Nb2Ta2VAl in C2/m | WC (remark: doubtful: it includes the strain energy of another functional's geometry) | energy relative to the composition-weighted average of Nb₂V₃Al and Nb₂Ta₃Al in their R3̄m forms -6.625 meV atom⁻¹